[HISS] O_i in low-density a-InGaZnO4 (ρ = 5.53 g/cm³), at a site where it rests at charge 0 as a peroxide ion, with O bonded to Ga at 1.86 Å, and O bonded to Zn at 2.12 Å, Zn at 2.14 Å, In at 2.22 Å (remark: a learned potential made the glass; not checked against measurements, and a related check on crystals missed; a single hole may be bound too weakly; one site in one model): correlation energy U = -1.66 eV